Calculated properties

tetragonal MgMo2S7 (101) in P-421m was studied in r²SCAN+rVV10 (remark: perhaps lowered by a distortion), where its surface energy equals 0.20 J m-2.